compound  symmetry  case  functional  HSE06 hole conductivity mass m*_cond [m0]
CsGaSe₂  C2/c  carriers: holes  a thermal average over PBEsol's bands (fitted to HSE06's, with spin-orbit coupling)  2.502